[WC] EuTe (Fm-3m) (remark: doubtful): D(E) averaged from about 0.2 eV below to about 0.2 eV above EF = 0.669 states/eV per atom, spin polarisation near the Fermi level = 82.93 %
[DFT-HSE06] wurtzite boron monophosphide: calculated bandgap = 1.80 eV [measured: BP (F-43m): band gap 2.0 eV (298 K)]
[GFN1-xTB (tight binding)] monoclinic ZrS₃ (zirconium trisulphide) (P2₁/m), -1% biaxial strain in the (001) plane (remark: doubtful: it relaxed to a cell whose proportions differ from the given one's by over 8%): calculated bandgap = 0.97 eV [measured: unstrained ZrS3 (monoclinic, P21/m): optical gap 2.17 eV (single crystal, optical transmission)]
[DFT-PBE] monoclinic Al₅InP₆ (Cm), -3% uniaxial strain along [010]: d_max from In to its first coordination shell = 2.548 angstrom
[MACE-MPA-0 (machine-learned potential)] orthorhombic Si₂CN₄ (Aea2), +1.2% biaxial strain in the (001) plane: cell volume per atom = 13.9 Å3/atom
[DFT-PBEsol] La2ScLuO6 (Pm): electron effective mass = 0.66 m₀
[PBE+U] Cu2GaAlO4 (C2/m): cell volume per atom = 10.9 Å3/atom
[DFT-PBE] GaScSi2O7 (C2): G_VRH = 68.67 GPa, E_Hill = 180.3 GPa, VRH Poisson's ratio = 0.313, longitudinal wave velocity of the polycrystalline aggregate = 8.123 km/s, transverse wave speed cT in a polycrystalline solid = 4.240 km/s